A7 antimony, Sc_{Sb}, 3.12% Sc doping by AM05 -> density of states within about 0.4 eV of the Fermi level 0.246 states/eV per atom